compound & symmetry & system & method & remark & result \\
\hline
α-alumina & - & nearest-neighbor Zr_Al–Y_Al pair, charge 0, spin 1/2, about C3 symmetry, nucleus: Al with 6 O at 1.82 to 1.99 Å, 2.91 Å from the atom with the most spin, mean of 3 alike & PBEsol on HSE06 geometries & - & e²qQ/h of ²⁷Al 3.46 MHz; net spin within the atom's Voronoi cell 0.003 electrons \\
surface step Al(C₂H₅)₃* + RuCl₂(CO)₃* → Al(C₂H₅)₃Cl* + RuCl(CO)₃* on the Al/Ru-terminated (110) face of RuAl & - & - & harmonic transition-state theory on optB88-vdW//rev-vdW-DF2 & the same calculation in rev-vdW-DF2 missed its lab check on barriers; the barrier may be too low, as DFT didn't follow the whole path & log10 of the forward rate constant in site⁻¹ s⁻¹ at 200 °C and unit coverages 2.5; log10 of the forward rate constant in site⁻¹ s⁻¹ at 300 °C and unit coverages 4.3; log10 of the forward rate constant in site⁻¹ s⁻¹ at 400 °C and unit coverages 5.5 \\
SiO2 on 4H-SiC(11-20) & - & O atom (bonded to 3 Si at 1.84 to 1.86 Å; 0.3 Å from the defect's centre; 2.5 Å into the 4H-SiC from the interface) at a C vacancy (charge +2; 2.2 Å into the 4H-SiC from the interface) in a stack & PBEsol ΔSCF on HSE06 geometries & atoms' shifts narrowly missed their lab check; one small model of the interface; atoms move off their sites; includes this model's interface dipole & ΔBE(O 1s) vs. the interior mean of defect-free amorphous SiO₂ 1.47 eV; initial-state component of the O 1s binding-energy shift, referenced to the average peak position inside the pristine a-SiO₂ 3.30 eV; total minus initial-state O 1s BE shift, both measured from the mean line inside the amorphous SiO₂ with the defect absent -1.83 eV \\
Q³ α-cristobalite SiO₂(101) surface (4.9 SiOH nm⁻²) & - & band of the symmetric C-H stretch of CH3 bonded to O (3 modes per cell) at the reacting site after the step Hf-O-H* + Ti(OMe)4 → Hf-O-Ti(OMe)3* + MeOH (earlier: HfCl4 binds at O-H and loses Cl as HCl, then H2O replaces the grafted group's Cl with OH, releasing HCl (three times)), 1.6 nm² cell & PBEsol & not checked against measurements; the product may have lower forms & per-cell infrared absorption intensity for light polarized normal to the surface 61 km/mol \\
gas-phase ligand-exchange reaction SiHCl₃ + In(CH₃)₃ → SiHCl₂CH₃ + In(CH₃)₂Cl & - & - & CCSD(T)//ωB97X-D3(BJ) & not checked against measurements; its basis overbinds saddles with such heavy atoms, so the barrier is probably too low & enthalpy barrier at 298 K with respect to the free reactants on the singlet potential energy surface 73.2 kJ/mol \\
Ti5Si3 & P63/mcm & C migration by the interstitial mechanism, at the highest saddle for diffusion in three dimensions, C next to 2 Si and 3 Ti & r²SCAN & - & C Bader charge -2.18 e; C Bader volume 12.9 Å³ \\
interstitial O near the interface of Al2O3 on Al0.25Ga0.75N(0001) & - & 3.8 Å into the amorphous Al2O3 from interface 1, the Ga face, (0001), of Al0.25Ga0.75N against Al2O3, bonded to 2 Al + 1 O at charge 0, bonded to 3 Al at charge -2 & HSE06 & one site in one model; this method missed its lab check; includes rebonding & mass-weighted atomic displacement on charge capture or emission, ΔQ (0/-2) 7.3 amu^½ Å \\
H interstitial near the SiO₂–Si(111) interface & - & 5.2 Å into the amorphous SiO2 from interface 1, bonded to 1 H at charge +1, bonded to 1 H at charge -1, Fermi level at the VBM of Si, against H2 molecules & HISS & one site in one model; its rebonding leaves an atom further out short of a bond; the defect moves or rebonds away from this site; not checked against measurements & formation energy (q = +1) 0.09 eV; formation energy (q = 0) 0.45 eV; formation energy (q = -1) 1.72 eV \\
bare AlN(10-10) & - & surface Al atom (bonded to 3 N, and to Co of the adsorbate; level with the adsorbate-free surface's top heavy atom) beside intact adsorbed CoCp(CO)2, coverage 1.08 per nm² & r²SCAN+rVV10 & - & d_min(Al–N) 1.81 Å; max. Al-N bond distance 1.90 Å; distance from surface Al to the bonded Co atom of the adsorbate 2.73 Å \\
rutile tin dioxide & - & Mo_Sn, net spin 0 μB at charge +2 and 1 μB at charge +1 & HISS + one-dimensional multiphonon theory with HSE06 coupling & other routes probably dominate; depends on where the coupling is taken; such values missed their lab check badly, and real capture can be far faster & hole trapping cross-section at 300 K, direct multiphonon mechanism, trap charge +1 before capture 2.1e-21 cm² \\
the reaction NiCp(NO)* → Ni(cyclo[CCHCHCHCH])(NO)* + H* on Ni/Si-terminated NiSi(111) precovered with 2.6 H per nm² & - & 1.16 nm² cell & harmonic transition-state theory on RPBE//rev-vdW-DF2 & the layer rearranges into a higher form than its reference, and a lower one may exist; may be too fast, as any rise to the separated fragments isn't counted & log10 of the forward rate constant in s⁻¹ at 200 °C -1.6; log10 of the forward rate constant in s⁻¹ at 300 °C 1.0; log10 of the forward rate constant in s⁻¹ at 400 °C 2.8; base-10 logarithm of the reaction probability per incident gas molecule at 300 °C, if not blocked by the layer -12.8 \\
Mo(CH2CHCH2)Cp(CO)2 adsorbed on Mo(110) precovered with 11.4 O per nm² & - & 1.75 nm² cell & rev-vdW-DF2 & the layer rearranges into a higher form than its reference, and a lower one may exist; the layer has a lower arrangement that the search missed & shortest Mo-Mo bond length at the adsorbate/surface interface 2.89 Å; d_min(C–Mo), adsorbate C to surface Mo 2.09 Å; d_min(O–Mo), adsorbate O to surface Mo 2.09 Å; longest Mo-C bond length in the adsorbate 2.46 Å; d_max(C-C) within the adsorbate 1.50 Å; molybdenum–hydrogen bond length in the adsorbate 1.95 Å \\